Computed values

Calculations on Hf5 S3 Se5 Te2 [P3m1] (+3% biaxial strain parallel to (0001)) with rVV10 yield a volume of 27 Å³/atom.
With HSE, we obtain for RhAu [Fddd] (remark: doubtful) a volume of 16 Å³/atom.